DFT results

Be15CrO16 (P-4m2, #115) by r2SCAN+U → magnetic moment per atom 0.00 μ_B/atom
LaGdCuTiO6 (Pc, #7) by r2SCAN+U → magnetic moment per atom 0.00 μ_B/atom
LiBrO3 (Pnma, #62) by r²SCAN → magnetic moment per atom 0.00 μ_B/atom
NaRuO2 (C2/m, #12) by SCAN (remark: the magnetic order is undecided) → magnetic moment per atom 0.25 μ_B/atom
TlSnAs2 (R-3m, #166) by r²SCAN → magnetic moment per atom 0.00 μ_B/atom
Rb12Ba6O (R-3) by r²SCAN (remark: the magnetic order is undecided) → magnetic moment per atom 0.25 μ_B/atom
ZnPtF6 (R-3, #148) by r²SCAN → magnetic moment per atom 0.00 μ_B/atom
AgGaSi2P4 (I-42m, #121) by HSE06+D3 → magnetic moment per atom 0.00 μ_B/atom